First-principles data

With DFT-PBE, we obtain for EuSiF₆ in R3̄ a volume of 17.1 Å³/atom.